r²SCAN run on orthorhombic Ga2GeMgN4 (Pmm2) finished: electron effective mass = 0.20 m_e
RPA@r²SCAN run on orthorhombic scandium titanium nitride (Sc2TiN) (Immm) finished: formation energy = -0.9 eV/atom
PET-MAD-S 1.6 (machine-learned potential) run on orthorhombic Cd3SeTe2 (Pmm2) finished: volume = 33 Å³/atom
r²SCAN run on tetragonal copper scandium aluminum selenide (Cu2ScAlSe4) (I-42m) finished: hole mass (harmonic mean over directions) = 1.029 m_e
MACE-MPA-0 (machine-learned potential) run on tetragonal ordered Na1.5Li0.5Te (P-4m2) finished: elastic constant C44 = 11.08 GPa, Poisson's ratio (Hill average) = 0.280, longitudinal speed of sound in a polycrystal = 3.526 km/s, transverse speed of sound in a polycrystal = 1.950 km/s, elastic Debye temperature = 207.6 K
PBEsol run on trigonal hafnium titanium nitride (HfTiN) (P3m1) finished: elastic constant C44 = 16.95 GPa, Drude plasma energy (mean over directions) = 3.932 eV, Drude plasma energy (in the basal plane) = 3.797 eV, Drude plasma energy (along c) = 4.188 eV, resistivity times mean free path, ρλ (mean over directions) = 9.138 10⁻¹⁶ Ω m², resistivity times mean free path, ρλ (in the basal plane) = 9.790 10⁻¹⁶ Ω m²
PET-OMat-S (machine-learned potential) run on trigonal tantalum vanadium nitride (Ta3VN2) (P3m1) finished: formation energy = -0.8 eV/atom
PBEsol run on orthorhombic scandium gallium nitride (Sc2GaN3) (Pmmn) finished: bulk modulus = 215 GPa
PBEsol run on monoclinic AsBaO6SbSr (Cm) finished: elastic Debye temperature = 400.7 K
WC run on tetragonal AsO2Sc2 (I4/mmm) finished: density of states within about 0.2 eV of the Fermi level = 0.131 states/eV per atom
HSE06 run on cubic BN (F-43m), +3.6% uniaxial strain parallel to [001] finished: lowest optical phonon at the zone centre (negative if imaginary) = 1030 cm⁻¹
r²SCAN run on cubic AuAg intermetallic (Fd-3m) finished: formation energy = -0.1 eV/atom [experiment: Ag0.5Au0.5 (alloy, Fm-3m): formation enthalpy = -0.95 kcal/mol (solid solution)]
r²SCAN+SOC run on GeSi8C (R3m) finished: volume = 18 Å³/atom
PBEsol run on tetragonal ordered PdAl0.5Ga0.5 (P4/mmm) finished: volume = 14 Å³/atom
CHGNet 0.3.0 (machine-learned potential) run on orthorhombic molybdenum sulfide (MoS3) (Imma), +2% equibiaxial strain in (001), other strain components zero finished: energy relative to the unstrained cell = 11.12 meV/atom, mean in-plane stress, positive in tension = 4.250 GPa
PBEsol run on orthorhombic Li2NaS2Se2V (Cmm2) finished: static dielectric constant = 4
vdW-DF-cx run on orthorhombic InAgSn8 intermetallic (C222) finished: theoretical band gap = 0.0 eV
PET-OMat-S (machine-learned potential) run on Ti3AsN (P63/mmc) finished: formation energy = -1.0 eV/atom
r²SCAN+D3(BJ) run on Zn2OCl2 (P-3m1) finished: lowest optical phonon at the zone centre (negative if imaginary) = -54.14 cm⁻¹
HSE06+D3(BJ) run on TiSTe (R-3m) finished: formation energy = -1.2 eV/atom
r²SCAN run on rhombohedral BaAgCuZn intermetallic (R3m) (remark: doubtful) finished: mean Fermi velocity = 5.731 10⁵ m/s
rev-vdW-DF2 run on BaMgNF (P4/nmm) finished: formation energy = -1.9 eV/atom
r²SCAN run on orthorhombic C2Si2Ti3V (Pmm2) finished: density of states within about 0.2 eV of the Fermi level = 0.527 states/eV per atom
PET-OMat-S (machine-learned potential) run on Cd4Zn4S7Se (P3m1) finished: formation energy = -0.7 eV/atom